Computed values

With PBE, we obtain for Cd3F2Br2Cl2 (Fmmm, No. 69) (+0.5% uniaxial strain parallel to [001]) a m_e* of 0.30 m₀.
With PBE, we obtain for WMoO6 (P4/n, No. 85) (-2.25% uniaxial strain parallel to [100]) (remark: doubtful: the result may have an error that comes from the set-up or the analysis) a m_e* of 0.27 m₀.
With GLLB-SC, we obtain for GeSi3O8 (Pmmm, No. 47) ((001) plane strained biaxially by +1.6%) a m_e* of 0.44 m₀.
With rev-vdW-DF2, we obtain for Rb2Ca2Cl5Br (Cmmm) a m_e* of 0.40 m₀.
Calculations on HfGeSi4N8 (Pm, No. 6) with PBEsol yield a m_e* of 0.56 m₀.
Calculations on InGa3Al4N8 (Cm, No. 8) (+0.5% uniaxial strain parallel to [001]) with r²SCAN yield a m_e* of 0.25 m₀.
With PBE, we obtain for SnCd2F6 (Cmcm, No. 63) a m_e* of 1.51 m₀.
With PBE, we obtain for Pb2Sn2SeSTe2 (Pm, No. 6) ((001) plane strained biaxially by -1%) (remark: doubtful: the gap is so narrow that the bands may be inverted) a m_e* of 0.17 m₀.
With LDA, we obtain for a sheet of InSbSe3 (on the lattice of BiSbSe3) a m_e* of 0.14 m₀.
With LDA, we obtain for MgZn2O3 (Cmc2_1, No. 36) ((001) plane strained biaxially by +1.5%) a m_e* of 0.23 m₀.
Calculations on NaLiNb2O6 (R3, No. 146) ((0001) plane strained biaxially by +1.2%) with rev-vdW-DF2 yield a m_e* of 1.39 m₀.
With r²SCAN+D3(BJ), we obtain for Lu4C2TeSe (R3m) a m_e* of 0.39 m₀.